{"compound": "monoclinic Fr2Ga2Bi2O", "space_group": "C2/m", "method": "r²SCAN", "remark": "doubtful: the gap is so narrow that the bands may be inverted", "electron effective mass [electron masses]": 0.18}
{"compound": "trigonal Mg3Zn3S2Te4", "space_group": "P3m1", "method": "mBJ", "electron effective mass [electron masses]": 0.34}
{"compound": "orthorhombic La4TeSe3Cl4", "space_group": "Fmm2", "method": "r²SCAN", "electron effective mass [electron masses]": 1.59}
{"compound": "tetragonal CdCN2", "space_group": "I-4m2", "method": "r²SCAN", "electron effective mass [electron masses]": 0.70}
{"compound": "AgTlS", "space_group": "P4/nmm", "method": "vdW-DF2", "electron effective mass [electron masses]": 0.20}
{"compound": "wolframite-type MgMoO4", "method": "SCAN", "electron effective mass [electron masses]": 1.80}
{"compound": "trigonal RbNaTeBr6", "space_group": "P312", "method": "LDA", "remark": "doubtful: it relaxed to a cell whose proportions differ from the given one's by over 8%", "electron effective mass [electron masses]": 0.79}
{"compound": "rhombohedral MgY2SnO6", "space_group": "R-3", "method": "HSE", "electron effective mass [electron masses]": 0.43}